First-principles data

## cobalt monosilicide [No. 198], Si excess of 0.2 at.%
r²SCAN + dilute-defect thermodynamics results
remark: this method missed its lab check on diffusion in compounds
effective activation energy at 300 °C of diffusion by the Co vacancy, formation plus migration: 3.32 eV
effective activation energy at 300 °C of diffusion by the Si vacancy, formation plus migration: 3.56 eV
effective activation energy at 300 °C of diffusion by the Co antisite-vacancy pair, formation plus migration: 6.69 eV
effective activation energy at 300 °C of diffusion by the Si antisite-vacancy pair, formation plus migration: 4.98 eV
effective activation energy at 300 °C of diffusion by the Co interstitial, formation plus migration: 6.96 eV
effective activation energy at 300 °C of diffusion by the Si interstitial, formation plus migration: 6.13 eV

## cobalt disilicide [No. 225], Si excess of 0.2 at.%
RPBE + dilute-defect thermodynamics results
remark: the same calculation in r2SCAN missed its lab check on diffusion in compounds
effective activation energy at 300 °C of diffusion by the Co vacancy, formation plus migration: 2.70 eV
effective activation energy at 300 °C of diffusion by the Si vacancy, formation plus migration: 3.87 eV
effective activation energy at 300 °C of diffusion by the Si antisite-vacancy pair, formation plus migration: 2.30 eV
effective activation energy at 300 °C of diffusion by the divacancy, formation plus migration: 3.43 eV
effective activation energy at 300 °C of diffusion by the Co interstitial, formation plus migration: 3.27 eV
effective activation energy at 300 °C of diffusion by the Si interstitial, formation plus migration: 3.67 eV